First-principles data

HSE06 gives an aluminum interstitial in α-alumina (total spin moment of 1 μB in the 0 charge state and 0 μB in the -1 charge state, with a metastable structure in the 0 charge state) a ΔQ in the one-dimensional configuration coordinate diagram (0/-1) of 1.76 amu^½ Å and a maximum atomic displacement between charge states 0 and -1 of 0.20 Å.